Simulation summary

## RbKMgH4 [I4mm], (100) surface, 6.1 Å film
DFT (PBEsol) results
E_vac − E_VBM: 3.4 eV

## (1 0 0)-oriented Ca4PbTe5 surface [I4/mmm], 9.0 Å thick film
r2SCAN meta-GGA results
E_vac − E_VBM: 4.7 eV

## CrPd2O6, neutral Cr antisite on the Pd site in a sheet, periodic cell with 27 atoms
r2SCAN meta-GGA results
remark: doubtful
E_vac − E_VBM: 7.6 eV

## In2PBi [I-42d], (110) surface, 8.9 Å film
HSE06 hybrid DFT results
E_vac − E_VBM: 4.9 eV

## (1 0 1)-oriented Au2ZnAt4 surface [I-42m], 17.1 Å thick film
HSEsol results
E_vac − E_VBM: 5.6 eV

## (11-20)-oriented BeCdHgS3 surface [P3m1], 7.8 Å thick film
DFT (PBEsol) results
E_vac − E_VBM: 5.9 eV

## (1 0 0)-oriented CaAg2SiSe4 surface [I222], 3.5 Å thick film
MS-PBEl results
E_vac − E_VBM: 5.7 eV

## LiCaAs [P4/nmm], (001) surface, 13.7 Å film
r2SCAN meta-GGA results
E_vac − E_VBM: 2.7 eV

## Pb3Se2Te [P-3m1], (11-20) surface, 8.8 Å film
r2SCAN+rVV10 results
E_vac − E_VBM: 4.9 eV

## Pb4SnSSe4 [R3m], (11-20) surface, 8.5 Å film
DFT (PBEsol) results
E_vac − E_VBM: 4.5 eV

## C2N2H5Cl [Cmc2_1], two-dimensional crystal, layer number N = 1
rSCAN results
remark: doubtful
E_vac − E_VBM: 7.8 eV

## RbInP [C2/m], (010) surface, 8.3 Å film
DFT (PBEsol) results
E_vac − E_VBM: 2.7 eV